DFT results

- orthorhombic Ta₇Mo in Cmmm: vdW-DF2 electronic density of states near the Fermi level (within about 0.2 eV) 1.190 states/eV per atom
- TiTaAlC in P-6m2: r2SCAN meta-GGA electronic density of states near the Fermi level (within about 0.2 eV) 0.349 states/eV per atom, energy relative to the P63mc phase -0.01 meV atom⁻¹
- tetragonal NbPd₆Sb in P4/mmm: HSE06 hybrid DFT electronic density of states near the Fermi level (within about 0.2 eV) 0.390 states/eV per atom
- tetragonal Ti₂CN in I4₁/amd: r2SCAN+SOC electronic density of states near the Fermi level (within about 0.2 eV) 0.304 states/eV per atom
- In2Ga2NSb3 in P3m1: r2SCAN meta-GGA electronic density of states near the Fermi level (within about 0.2 eV) 0.240 states/eV per atom
- tetragonal CoInSn₄ in P4/mmm, in the unit cell of CoAuSn₄: DFT-LDA (remark: doubtful) electronic density of states near the Fermi level (within about 0.2 eV) 0.500 states/eV per atom
- beta1-Cu3Al in Fm-3m: DFT-LDA electronic density of states near the Fermi level (within about 0.2 eV) 0.266 states/eV per atom, mean carrier speed at the Fermi energy 11.83 10⁵ m/s
- PuCl3 in P63/m, +4.5% biaxial strain in the (0001) plane: SOGGA (remark: doubtful) electronic density of states near the Fermi level (within about 0.2 eV) 2.444 states/eV per atom, spin polarisation in the vicinity of the Fermi level 100 %
- MgAuZn2Se4 in I-42m, +2.4% biaxial strain in the (001) plane: r2SCAN+SOC electronic density of states near the Fermi level (within about 0.2 eV) 0.687 states/eV per atom, E_strain 4.041 meV atom⁻¹, average in-plane stress (tensile positive) 1.066 GPa
- tetragonal TiPd₇ in I4/mmm, under biaxial strain of +2.4% in the (100) plane, other dimensions fixed: HSE06 hybrid DFT electronic density of states near the Fermi level (within about 0.2 eV) 0.462 states/eV per atom, E_strain 18.97 meV atom⁻¹, average in-plane stress (tensile positive) 7.936 GPa
- B2 ZnMn, in the unit cell of TaMn: vdW-DF electronic density of states near the Fermi level (within about 0.2 eV) 0.779 states/eV per atom, mean carrier speed at the Fermi energy 3.391 10⁵ m/s, spin polarisation in the vicinity of the Fermi level -36.13 %, maximum atom-resolved spin moment 3.335 μ_B; vs experiment: unstrained Mn0.50Zn0.50 (alloy, β1, CsCl type, Pm-3m): ordered moment 3.4 μB (for Mn, canted, total Mn moment, neutron diffraction)
- monoclinic MgAgSe₂O₆ in C2/m, uniaxial ε_[100] = +2.4%, ε⊥ = 0: HSE06 hybrid DFT electronic density of states near the Fermi level (within about 0.2 eV) 0.164 states/eV per atom, E_strain 1.097 meV atom⁻¹, axial stress under uniaxial loading (tensile positive) 0.974 GPa
- tetragonal ZrGaSe in P4/nmm: HISS electronic density of states near the Fermi level (within about 0.2 eV) 0.329 states/eV per atom
- trigonal Fe₅Ge in P3̄m1: WC electronic density of states near the Fermi level (within about 0.2 eV) 0.899 states/eV per atom, spin polarisation in the vicinity of the Fermi level -20.85 %, maximum atom-resolved spin moment 2.469 μ_B
- tetragonal RhPd₅ in P4/mmm, biaxial ε∥ = -2%, (100) plane: GGA-PBEsol electronic density of states near the Fermi level (within about 0.2 eV) 1.917 states/eV per atom, E_strain 11.05 meV atom⁻¹, average in-plane stress (tensile positive) -6.106 GPa
- rhombohedral CdCo₃O₄ in R3m: r2SCAN meta-GGA (remark: not the ground state; doubtful: the average over energy may be far from the value at the Fermi level itself, and can even change the other way) electronic density of states near the Fermi level (within about 0.2 eV) 0.537 states/eV per atom, spin polarisation in the vicinity of the Fermi level -89.46 %
- cubic Ca₂NiPd in Fm3̄m: HSEsol (remark: doubtful: a missing or small moment may come from starting with too little spin, or none) electronic density of states near the Fermi level (within about 0.2 eV) 0.343 states/eV per atom, mean carrier speed at the Fermi energy 5.932 10⁵ m/s
- tetragonal ZnRu₂B₂ in P4/mbm: AM05 electronic density of states near the Fermi level (within about 0.2 eV) 0.371 states/eV per atom
- Ga2Al2PBi3 in R3m: MVS electronic density of states near the Fermi level (within about 0.2 eV) 0.044 states/eV per atom
- Ca2HgNSb in P4/mmm: r2SCAN meta-GGA electronic density of states near the Fermi level (within about 0.2 eV) 0.248 states/eV per atom
- tetragonal VNb₃ in P4/mmm: BLYP electronic density of states near the Fermi level (within about 0.2 eV) 1.822 states/eV per atom, mean carrier speed at the Fermi energy 3.806 10⁵ m/s
- rhombohedral Ti₂SnC (titanium tin carbide) in R3m, in the unit cell of Ti₂GaC: vdW-DF2 electronic density of states near the Fermi level (within about 0.2 eV) 0.448 states/eV per atom, mean carrier speed at the Fermi energy 4.404 10⁵ m/s
- tetragonal yttrium dicarbide, biaxial ε∥ = +2%, (001) plane: rev-vdW-DF2 electronic density of states near the Fermi level (within about 0.2 eV) 0.261 states/eV per atom, mean carrier speed at the Fermi energy 9.216 10⁵ m/s, E_strain 8.560 meV atom⁻¹, average in-plane stress (tensile positive) 4.747 GPa
- tetragonal Y₂IrSi₂ in P4/mbm: HSE06 hybrid DFT electronic density of states near the Fermi level (within about 0.2 eV) 0.397 states/eV per atom